First-principles data

DFT (r2SCAN) gives the 197Au nuclear gamma resonance (NGR) spectrum of Ca4Pt3Au (Pmm2, orthorhombic) an Au quadrupole splitting of 2.16 mm/s, a Vzz(Au) of 19.9 ×10²¹ V/m² and an EFG asymmetry parameter η at the Au site of 0.38.
hybrid DFT (HSE06) gives a N substitutional on Sn in Sr2Sn (Pnma, orthorhombic) an E(1+/0) - E_VBM of 0.34 eV and an E_CBM - E(1+/0) of 0.25 eV.
r²SCAN+rVV10 gives the 197Au nuclear gamma resonance (NGR) spectrum of BaAgAuTe2 (Cmme, orthorhombic) an Au quadrupole splitting of -3.95 mm/s, a Vzz(Au) of -35.8 ×10²¹ V/m² and an EFG asymmetry parameter η at the Au site of 0.51.
r²SCAN+rVV10 with HSE06 band edges gives an O vacancy in chromic anhydride (Ama2, orthorhombic) (4b site (0.25, 0.28, 0.13), in equilibrium with the compound's decomposition products) (remark: further charges may be stable) an energy of formation for net charge +1 with the electron chemical potential at the VBM of -1.04 eV and an energy of formation for net charge 0 with the electron chemical potential at the VBM of 0.94 eV.
r²SCAN + SOC gives electrons in La4N2S3 (Pnnm) a maximum PF/τ at 300 K with a Seebeck coefficient of at least 100 μV/K in magnitude of 5.4 ×10¹⁰ W/(m K² s).
DFT (r2SCAN) predicts that La2IrAu3Ga4 (P-4m2, tetragonal) has an Ir NQCC (absolute value) of 172 MHz and a highest-frequency Ir NQR line of 86.1 MHz.
r²SCAN+rVV10 shifted to the HSE06 gap predicts that FrAuBr2Cl (I4/mmm, tetragonal) has an index of refraction at 589 nm of 1.57.
r²SCAN+rVV10 gives Cs3NpPu2Se6 (C2/m, monoclinic) a saturation magnetization of 0.40 T.
r²SCAN+rVV10 with HSE06 band edges predicts that a B substitutional on Mo in molybdenite (moly disulfide) (P63/mmc, hexagonal) (Δμ at the growth limit of lowest defect ΔHf) has an energy of formation for net charge -1 with the electron chemical potential at the VBM of 4.15 eV.
DFT (r2SCAN) predicts that YSc (Pmma, orthorhombic) has an average Sc Bader charge of -0.52 e.
r²SCAN with HSE06 band edges gives a Cu self-interstitial in CuNbO3 (P21/c, monoclinic) an E(1+/0) - E_VBM of 1.81 eV.
r²SCAN+U+rVV10 gives Mn(CO3)(O2) (P1, triclinic) a calculated energy gap of 1.05 eV.
DFT (r2SCAN) predicts that Ba2PdAu (P21/m) has an Au NQCC (absolute value) of 251 MHz and a highest-frequency Au NQR line of 128 MHz.
r²SCAN+rVV10 gives the 193Ir nuclear gamma resonance (NGR) spectrum of MnIrO6 (C2, monoclinic) an Ir quadrupole splitting of -2.71 mm/s, a Vzz(Ir) of -16.5 ×10²¹ V/m² and an EFG asymmetry parameter η at the Ir site of 0.62.
DFT (r2SCAN) gives Sm3SbO3 (C2/m, monoclinic) an E_above_hull of 23 meV/atom and a formation energy with SOC of -3.037 eV atom⁻¹.
r²SCAN + SOC gives Ba3EuBr4F4 (P4mm, tetragonal) an orbital contribution to the Eu magnetic moment with spins oriented along the c axis of -0.003 μB and a Eu orbital moment for magnetization along the a axis of 0.000 μB.
r²SCAN+rVV10 with HSE06 band edges predicts that Pnma Na2S5(011) on P21/c Bi2O3(010) (remark: this method missed its lab check) has a conduction band step from Bi2O3 to Na2S5 of 0.38 eV.
r²SCAN + SOC predicts that V5MnRu4 (P4/mmm) has an orbital contribution to the Mn magnetic moment with spins oriented along the c axis of 0.012 μB and a Mn orbital moment for magnetization along the a axis of 0.013 μB.
r²SCAN with HSE06 band edges predicts that a Ni substitutional on Li in α-LiAlSi2O6 (remark: further charges may be stable) has an E(2+/1+) - E_VBM of 0.36 eV.
DFT (r2SCAN) predicts that Sc2Pt4GaAl (P4/mmm, tetragonal) has a Vzz(Pt) of -0.77 ×10²¹ V/m² and an EFG asymmetry parameter η at the Pt site of 0.23.
r²SCAN + SOC predicts that KMgMoCl6 (P-31c, trigonal) has an orbital contribution to the Cl magnetic moment with spins oriented along the c axis of 0.002 μB and an orbital moment μL of Cl with magnetisation parallel to [1 −1 0] of 0.002 μB.
r²SCAN+rVV10 predicts that Ca5Ge2Sb2 (Cmce, orthorhombic) has an E_above_hull of 77 meV/atom, an electronic density of states at the Fermi level N(EF) of 0.21 per eV per atom and a bare Sommerfeld coefficient of 4.41 mJ/(mol K²).
r²SCAN + SOC predicts that diiron silicide (P-3m1, trigonal) has a magneto-crystalline anisotropy energy density K_MCA of -0.44 MJ/m³ and a MCA energy of -0.058 meV per magnetic atom.
r²SCAN with HSE06 band edges gives an Al substitutional on Ge in α-magnesium orthogermanate (Δμ at the growth limit of lowest defect ΔHf) (remark: further charges may be stable) a formation energy (EF = Eg/2) of 1.27 eV.